Calculated properties

Sc3V2Si3 in No. 193 / PBE / net magnetic moment μ 0.00 μ_B/atom
Zr4CdTl in No. 141 / r2SCAN+rVV10 / net magnetic moment μ 0.00 μ_B/atom